Formula, Space group, Functional, Mean separation ⟨d⟩ between rhodium and its 8 closest neighbors [Å]
orthorhombic Al6 Ni3 Rh1, Amm2, r2SCAN, 2.538